When a surface Pt atom (bonded to 9 Pt, and to F of the adsorbate; 0.1 Å above the adsorbate-free surface's top heavy atom; one of 2 alike) beside reacted NF3 (split into FN (on Pt) and 2 × F (on Pt)) on pristine platinum (111) substrate (surface coverage 0.94 nm⁻²) is calculated with RPBE ΔSCF on r²SCAN+rVV10 geometries (remark: its lab check passed, but had no case like this; other products may be lower), the Pt 4f7/2 BE (vs. E<sub>F</sub>, one-point calibration to experiment) is 71.43 eV and the Pt 4f7/2 binding energy shift relative to the substrate peak is 0.36 eV.